Q: What does r²SCAN give for silver diffusion in the Rh lattice (remark: this method missed its lab check)?
A: The migration energy of the substitutional silver–rhodium vacancy complex is 1.83 eV.